First-principles data

the gas-phase dissociative electron attachment e⁻ + MoSCl3 → MoSCl2 + Cl⁻ by PBE0-D3(BJ)//ωB97X-D3(BJ) (remark: not checked against measurements) → thermodynamic energy threshold E<sub>thr</sub> at 0 K -0.13 eV
reaction HfHF<sub>3</sub>(g) → HfF<sub>3</sub>(g) + H(g) by B2GP-PLYP-D3(BJ)//ωB97X-D3(BJ) (remark: not checked against measurements) → energy required to break the bond at T = 0 K 3.32 eV
am-SiO<sub>2</sub> with a surface OH concentration of 4.1 per nm², surface Si atom (bonded to 3 O, and to O of the adsorbate; 1.2 Å below the adsorbate-free surface's top heavy atom) beside reacted MeCHO (inserted into a surface Si-O bond), adsorbate coverage of 0.69 per nm² by PBEsol ΔSCF on r²SCAN+rVV10 geometries (remark: its lab check passed, but had no case like this; one small patch, and a learned potential made the glass; the surface is metastable, as it has a lower form; other products may be lower) → E<sub>B</sub>(Si 2p3/2) (adsorbate-free surface E<sub>vac</sub> = 0, calibrated to one experimental line) 108.53 eV, ΔBE(Si 2p3/2) vs. the substrate peak -0.06 eV
unsupported slab model of β-Ga<sub>2</sub>O<sub>3</sub>(-201) built from 6 cation layers of the C2/m crystal, indices based on a 12.2 × 3.0 × 5.8 Å unit cell, -2% in-plane biaxial strain, no adsorbates by r²SCAN+rVV10 (remark: not checked against measurements) → CN_eff (cation layer 1 from the surface, two-face average) 4.6, CN_eff (cation layer 2 from the surface, two-face average) 4.8, CN_eff (cation layer 3 from the surface, two-face average) 4.9